PBEsol ΔSCF on r2SCAN+rVV10 geometries run on bare C54-TiSi2(001), surface Ti atom (bonded to 8 Si, and to O of the adsorbate; 0.2 Å above the adsorbate-free surface's top heavy atom) beside intact adsorbed OH, coverage 0.64 per nm² (remark: its lab check passed, but had no case like this; the thin slab distorts; the surface is metastable, as it has a lower form) finished: Ti 2p3/2 binding energy shift relative to the substrate peak = 1.04 eV
r2SCAN ΔSCF on r2SCAN+rVV10 geometries run on clean TiN(100) slab, surface Ti atom (bonded to 5 N, and to Br of the adsorbate; 0.1 Å below the adsorbate-free surface's top heavy atom; one of 4 alike) beside intact adsorbed HfBr4, 0.86 nm⁻² coverage (remark: its lab check passed, but had no case like this) finished: Ti 2p3/2 binding energy shift relative to the substrate peak = 0.03 eV, initial-state component of the Ti 2p3/2 binding energy shift with respect to the substrate line = 0.09 eV, final-state contribution to the Ti 2p3/2 core-level shift relative to the substrate peak = -0.06 eV